Computed values

non-crystalline In-Zn oxide of metal composition In:Zn = 5:1, In atom (bonded to 7 O; to 6 O without the defect; 3.93 Å from the defect) at an O vacancy holding two H (charge 0; as two H on metals; the missing O was bonded to 3 In; nearest metals In at 2.0 Å, In at 2.1 Å, In at 2.3 Å, In at 2.8 Å and In at 3.3 Å); r2SCAN (remark: not checked against measurements; a learned potential made the glass; with the core hole its sign may differ); initial-state indium 1s core-electron binding energy minus its mean value in the film without defects: 0.69 eV; initial-state In 1s core-level binding energy shift relative to the same atom in the defect-free structure: 0.11 eV
amorphous In-Ga-Zn oxide (In:Ga:Zn = 4:1:1), In atom (bonded to 6 O; 3.63 Å from the defect) at interstitial H (charge -1; as H on metal; nearest metals In at 1.9 Å, In at 2.2 Å, In at 2.5 Å, In at 2.6 Å and Zn at 3.2 Å); r2SCAN (remark: not checked against measurements; a learned potential made the glass; usually not the lowest form at this charge; includes a lasting rearrangement of the glass; without the cell's charged background, about 0.2 eV higher per unit of positive charge; with the core hole its sign may differ); initial-state indium 1s core-electron binding energy minus its mean value in the film without defects: -0.39 eV; initial-state In 1s core-level binding energy shift relative to the same atom in the defect-free structure: -0.12 eV
amorphous InGaZnO4 (cooled at 270 K/ps), In atom (bonded to 5 O; 3.35 Å from the defect) (the lower in shift of 2 such) at an O vacancy holding one H (charge +1; as H on metal; the missing O was bonded to 1 In and 3 Zn; nearest metals Zn at 1.9 Å, Zn at 2.3 Å, In at 2.6 Å, Zn at 2.9 Å and Ga at 3.2 Å); r2SCAN (remark: not checked against measurements; a learned potential made the glass; includes a lasting rearrangement of the glass; without the cell's charged background, about 0.2 eV higher per unit of positive charge; with the core hole its sign may differ); initial-state indium 1s core-electron binding energy minus its mean value in the film without defects: -0.27 eV; initial-state In 1s core-level binding energy shift relative to the same atom in the defect-free structure: -0.16 eV
amorphous In-Ga-Zn-O (In:Ga:Zn = 10:1:1), In atom (bonded to 5 O; 3.31 Å from the defect) at interstitial H (charge -1; as H on metal; nearest metals In at 1.9 Å, In at 2.2 Å, In at 2.6 Å, In at 3.2 Å and In at 3.3 Å); r2SCAN (remark: not checked against measurements; a learned potential made the glass; usually not the lowest form at this charge; without the cell's charged background, about 0.2 eV higher per unit of positive charge; with the core hole its sign may differ); initial-state indium 1s core-electron binding energy minus its mean value in the film without defects: 0.15 eV; initial-state In 1s core-level binding energy shift relative to the same atom in the defect-free structure: 0.03 eV
amorphous In-Ga-Zn oxide (In:Ga:Zn = 3:1:1), In atom (bonded to 6 O; 3.74 Å from the defect) at an O vacancy holding two H (charge +2; as one H on metal and a hydroxyl; the missing O was bonded to 2 In and 2 Zn; nearest metals In at 2.0 Å, Zn at 2.2 Å, In at 2.4 Å, Zn at 2.7 Å and Zn at 3.1 Å); r2SCAN (remark: not checked against measurements; a learned potential made the glass; without the cell's charged background, about 0.2 eV higher per unit of positive charge; with the core hole its sign may differ); initial-state indium 1s core-electron binding energy minus its mean value in the film without defects: 0.31 eV; initial-state In 1s core-level binding energy shift relative to the same atom in the defect-free structure: 0.09 eV
amorphous In-Ga-Zn-O (In:Ga:Zn = 5:1:3), In atom (bonded to 6 O; 3.61 Å from the defect) at an O vacancy (charge +2; the missing O was bonded to 3 In and 1 Zn; nearest metals Zn at 2.1 Å, In at 2.5 Å, In at 2.8 Å, In at 2.9 Å and Zn at 3.2 Å); r2SCAN (remark: not checked against measurements; a learned potential made the glass; includes a lasting rearrangement of the glass; without the cell's charged background, about 0.2 eV higher per unit of positive charge; with the core hole its sign may differ); initial-state indium 1s core-electron binding energy minus its mean value in the film without defects: 0.17 eV; initial-state In 1s core-level binding energy shift relative to the same atom in the defect-free structure: 0.17 eV
amorphous In-Ga-Zn-O (In:Ga:Zn = 1:1:4), In atom (bonded to 5 O and 1 H; to 5 O without the defect; 2.04 Å from the defect) at interstitial H (charge -1; as H on metal; nearest metals Zn at 1.7 Å, In at 2.0 Å, Zn at 2.4 Å, Zn at 3.1 Å and Ga at 3.3 Å); r2SCAN (remark: not checked against measurements; a learned potential made the glass; usually not the lowest form at this charge; without the cell's charged background, about 0.2 eV higher per unit of positive charge; with the core hole its sign may differ); initial-state indium 1s core-electron binding energy minus its mean value in the film without defects: 0.17 eV; initial-state In 1s core-level binding energy shift relative to the same atom in the defect-free structure: -0.03 eV
amorphous In-Ga-Zn-O (In:Ga:Zn = 4:2:3), In atom (bonded to 5 O; to 6 O without the defect; 3.10 Å from the defect) at an O vacancy holding two H (charge 0; as two H on metals; the missing O was bonded to 4 In; nearest metals In at 2.1 Å, In at 2.2 Å, In at 2.6 Å, In at 2.6 Å and In at 3.3 Å); r2SCAN (remark: not checked against measurements; a learned potential made the glass; with the core hole its sign may differ); initial-state indium 1s core-electron binding energy minus its mean value in the film without defects: -0.10 eV; initial-state In 1s core-level binding energy shift relative to the same atom in the defect-free structure: -0.17 eV
amorphous In-Ga-Zn-O (In:Ga:Zn = 3:1:2), In atom (with a share of the trapped electrons; neighbours O at 2.08, 2.11, 2.24 and 2.27 Å; nearest metal In at 2.81 Å; 5.21 Å from the defect) at interstitial H (charge -1; as a hydroxyl; nearest metals In at 2.6 Å, In at 2.6 Å, Ga at 2.7 Å, Zn at 2.8 Å and In at 3.1 Å); r2SCAN (remark: not checked against measurements; a learned potential made the glass; it may ionize in a larger cell; metals trap two of the electrons, and in HSE06 such forms are almost never as stable as charge +1; without the cell's charged background, about 0.2 eV higher per unit of positive charge; with the core hole its sign may differ); initial-state indium 1s core-electron binding energy minus its mean value in the film without defects: 0.35 eV; initial-state In 1s core-level binding energy shift relative to the same atom in the defect-free structure: 0.04 eV
non-crystalline In-Ga oxide of metal composition In:Ga = 1:1, In atom (bonded to 5 O; 3.50 Å from the defect) at an O vacancy holding one H (charge +1; as H on metal; the missing O was bonded to 1 In and 3 Ga; nearest metals Ga at 1.8 Å, In at 2.0 Å, Ga at 2.5 Å, Ga at 2.7 Å and Ga at 3.0 Å); r2SCAN (remark: not checked against measurements; a learned potential made the glass; without the cell's charged background, about 0.2 eV higher per unit of positive charge; with the core hole its sign may differ); initial-state indium 1s core-electron binding energy minus its mean value in the film without defects: 0.31 eV; initial-state In 1s core-level binding energy shift relative to the same atom in the defect-free structure: -0.02 eV
non-crystalline In-Ga oxide of metal composition In:Ga = 3:1, In atom (bonded to 6 O; 3.49 Å from the defect) at interstitial H (charge -1; as H on metal; nearest metals In at 1.8 Å, In at 1.9 Å, Ga at 2.8 Å, Ga at 3.2 Å and In at 3.5 Å); r2SCAN (remark: not checked against measurements; a learned potential made the glass; usually not the lowest form at this charge; without the cell's charged background, about 0.2 eV higher per unit of positive charge; with the core hole its sign may differ); initial-state indium 1s core-electron binding energy minus its mean value in the film without defects: 0.01 eV; initial-state In 1s core-level binding energy shift relative to the same atom in the defect-free structure: -0.05 eV
non-crystalline In2O3, In atom (bonded to 5 O and 1 H; to 5 O without the defect; 2.00 Å from the defect) at interstitial H (charge -1; as H on metal; nearest metals In at 1.7 Å, In at 2.0 Å, In at 3.0 Å, In at 3.1 Å and In at 3.1 Å); r2SCAN (remark: not checked against measurements; a learned potential made the glass; usually not the lowest form at this charge; includes a lasting rearrangement of the glass; without the cell's charged background, about 0.2 eV higher per unit of positive charge; with the core hole its sign may differ); initial-state indium 1s core-electron binding energy minus its mean value in the film without defects: 0.15 eV; initial-state In 1s core-level binding energy shift relative to the same atom in the defect-free structure: 0.00 eV
non-crystalline In-Zn oxide of metal composition In:Zn = 1:2, In atom (bonded to 6 O; 3.66 Å from the defect) at an O vacancy (charge +2; the missing O was bonded to 1 In and 3 Zn; nearest metals Zn at 2.0 Å, Zn at 2.2 Å, In at 2.4 Å, Zn at 2.7 Å and Zn at 3.3 Å); r2SCAN (remark: not checked against measurements; a learned potential made the glass; includes a lasting rearrangement of the glass; without the cell's charged background, about 0.2 eV higher per unit of positive charge; with the core hole its sign may differ); initial-state indium 1s core-electron binding energy minus its mean value in the film without defects: -0.28 eV; initial-state In 1s core-level binding energy shift relative to the same atom in the defect-free structure: -0.28 eV
amorphous In-Ga-Zn-O (In:Ga:Zn = 1:1:2), In atom (bonded to 6 O; 3.52 Å from the defect) at an O vacancy holding one H (charge -1; as H on metal; the missing O was bonded to 2 Ga and 1 Zn; nearest metals Ga at 1.6 Å, Zn at 2.0 Å, In at 3.0 Å, Zn at 3.2 Å and Zn at 3.4 Å); r2SCAN (remark: not checked against measurements; a learned potential made the glass; it may ionize in a larger cell; metals trap two of the electrons, and in HSE06 such forms are almost never as stable as charge +1; includes a lasting rearrangement of the glass; without the cell's charged background, about 0.2 eV higher per unit of positive charge; with the core hole its sign may differ); initial-state indium 1s core-electron binding energy minus its mean value in the film without defects: -0.20 eV; initial-state In 1s core-level binding energy shift relative to the same atom in the defect-free structure: 0.07 eV
non-crystalline In-Zn oxide of metal composition In:Zn = 1:3, In atom (bonded to 6 O; 3.65 Å from the defect) at an O vacancy holding one H (charge +1; as H on metal; the missing O was bonded to 1 In and 3 Zn; nearest metals Zn at 2.0 Å, Zn at 2.0 Å, In at 2.4 Å, Zn at 2.4 Å and Zn at 3.2 Å); r2SCAN (remark: not checked against measurements; a learned potential made the glass; without the cell's charged background, about 0.2 eV higher per unit of positive charge; with the core hole its sign may differ); initial-state indium 1s core-electron binding energy minus its mean value in the film without defects: -0.19 eV; initial-state In 1s core-level binding energy shift relative to the same atom in the defect-free structure: -0.01 eV
amorphous In-Ga oxide (In:Ga = 1:2), In atom (bonded to 5 O; 2.15 Å from the defect) at an O vacancy (charge 0; the missing O was bonded to 4 In; nearest metals In at 1.9 Å, In at 2.1 Å, In at 2.2 Å, Ga at 3.3 Å and In at 3.6 Å); r2SCAN (remark: not checked against measurements; a learned potential made the glass; with the core hole its sign may differ); initial-state indium 1s core-electron binding energy minus its mean value in the film without defects: -0.05 eV; initial-state In 1s core-level binding energy shift relative to the same atom in the defect-free structure: 0.14 eV
non-crystalline In-Zn oxide of metal composition In:Zn = 1:1, In atom (bonded to 5 O and 1 H; to 5 O without the defect; 1.84 Å from the defect) at interstitial H (charge -1; as H on metal; nearest metals Zn at 1.7 Å, In at 1.8 Å, Zn at 2.5 Å, In at 2.8 Å and Zn at 3.3 Å); r2SCAN (remark: not checked against measurements; a learned potential made the glass; usually not the lowest form at this charge; without the cell's charged background, about 0.2 eV higher per unit of positive charge; with the core hole its sign may differ); initial-state indium 1s core-electron binding energy minus its mean value in the film without defects: 0.09 eV; initial-state In 1s core-level binding energy shift relative to the same atom in the defect-free structure: -0.22 eV
non-crystalline In-Zn oxide of metal composition In:Zn = 1:5, In atom (bonded to 5 O; to 6 O without the defect; 3.34 Å from the defect) at interstitial H (charge -1; as a hydroxyl; nearest metals Zn at 2.4 Å, Zn at 2.5 Å, Zn at 2.5 Å, Zn at 2.5 Å and Zn at 2.6 Å); r2SCAN (remark: not checked against measurements; a learned potential made the glass; it may ionize in a larger cell; metals trap two of the electrons, and in HSE06 such forms are almost never as stable as charge +1; without the cell's charged background, about 0.2 eV higher per unit of positive charge; with the core hole its sign may differ); initial-state indium 1s core-electron binding energy minus its mean value in the film without defects: -0.07 eV; initial-state In 1s core-level binding energy shift relative to the same atom in the defect-free structure: 0.12 eV
amorphous In-Ga-Zn-O (In:Ga:Zn = 1:2:1), In atom (bonded to 6 O; 3.99 Å from the defect) at interstitial H (charge -1; as H on metal; nearest metals Zn at 1.7 Å, In at 2.0 Å, In at 2.6 Å, Zn at 3.0 Å and Ga at 3.1 Å); r2SCAN (remark: not checked against measurements; a learned potential made the glass; usually not the lowest form at this charge; without the cell's charged background, about 0.2 eV higher per unit of positive charge; with the core hole its sign may differ); initial-state indium 1s core-electron binding energy minus its mean value in the film without defects: -0.02 eV; initial-state In 1s core-level binding energy shift relative to the same atom in the defect-free structure: -0.08 eV
non-crystalline In-Ga oxide of metal composition In:Ga = 2:1, In atom (bonded to 6 O; 3.44 Å from the defect) at an O vacancy holding one H (charge +1; as H on metal; the missing O was bonded to 2 In and 1 Ga; nearest metals In at 2.0 Å, In at 2.1 Å, Ga at 2.8 Å, In at 3.1 Å and Ga at 3.2 Å); r2SCAN (remark: not checked against measurements; a learned potential made the glass; includes a lasting rearrangement of the glass; without the cell's charged background, about 0.2 eV higher per unit of positive charge; with the core hole its sign may differ); initial-state indium 1s core-electron binding energy minus its mean value in the film without defects: 0.15 eV; initial-state In 1s core-level binding energy shift relative to the same atom in the defect-free structure: -0.14 eV
amorphous In-Ga-Zn-O (In:Ga:Zn = 2:1:1), In atom (bonded to 5 O; to 6 O without the defect; 2.43 Å from the defect) at an O vacancy holding two H (charge +2; as one H on metal and a hydroxyl; the missing O was bonded to 4 In; nearest metals In at 2.0 Å, In at 2.3 Å, In at 2.4 Å, In at 2.7 Å and In at 3.6 Å); r2SCAN (remark: not checked against measurements; a learned potential made the glass; without the cell's charged background, about 0.2 eV higher per unit of positive charge; with the core hole its sign may differ); initial-state indium 1s core-electron binding energy minus its mean value in the film without defects: 0.79 eV; initial-state In 1s core-level binding energy shift relative to the same atom in the defect-free structure: 0.52 eV
amorphous In-Ga-Zn oxide (In:Ga:Zn = 1:3:2), In atom (bonded to 6 O; to 5 O without the defect; 2.77 Å from the defect) at interstitial H (charge +1; as a hydroxyl; nearest metals Ga at 2.5 Å, Zn at 2.7 Å, In at 2.8 Å, Ga at 3.4 Å and Ga at 3.4 Å); r2SCAN (remark: not checked against measurements; a learned potential made the glass; without the cell's charged background, about 0.2 eV higher per unit of positive charge; with the core hole its sign may differ); initial-state indium 1s core-electron binding energy minus its mean value in the film without defects: 0.83 eV; initial-state In 1s core-level binding energy shift relative to the same atom in the defect-free structure: 0.40 eV
amorphous In-Ga-Zn-O (In:Ga:Zn = 2:1:2), In atom (bonded to 6 O; 3.86 Å from the defect) at interstitial H (charge +1; as a hydroxyl; nearest metals Zn at 2.5 Å, Zn at 2.5 Å, Zn at 2.5 Å, In at 2.6 Å and In at 2.7 Å); r2SCAN (remark: not checked against measurements; a learned potential made the glass; the structure isn't a minimum in HSE06; without the cell's charged background, about 0.2 eV higher per unit of positive charge; with the core hole its sign may differ); initial-state indium 1s core-electron binding energy minus its mean value in the film without defects: -0.13 eV; initial-state In 1s core-level binding energy shift relative to the same atom in the defect-free structure: -0.17 eV